DFT results

r²SCAN gives In3MgZr2 (P4/mmm) an a-axis lattice constant of 3.160 Å, a c lattice constant of 13.29 Å, a volumetric mass density of 6.899 g/cm³, an avg. NN distance rNN of 3.138 Å and an average distance from Zr to its 12 nearest neighbors of 3.145 Å.
r²SCAN predicts that As4Ba3Mg2 (C2/m) (at 6 GPa) has an a-axis lattice constant of 16.59 Å, a unit cell dimension b of 4.437 Å, a c lattice constant of 7.028 Å, a volumetric mass density of 5.270 g/cm³, an avg. NN distance rNN of 2.776 Å and a distance from barium to the closest atom in its first coordination shell of 3.194 Å.
r²SCAN gives CdNa2OTe (P4/mmm) an a-axis lattice constant of 4.642 Å, a volumetric mass density of 5.183 g/cm³ and an avg. NN distance rNN of 2.472 Å.
r²SCAN predicts that Co6Sc3TiZr2 (Cmmm) (remark: doubtful) has an a-axis lattice constant of 4.436 Å, a unit cell dimension b of 13.31 Å, a c lattice constant of 6.315 Å, a volumetric mass density of 6.400 g/cm³, an avg. NN distance rNN of 2.670 Å and a distance from titanium to the closest atom in its first coordination shell of 2.641 Å.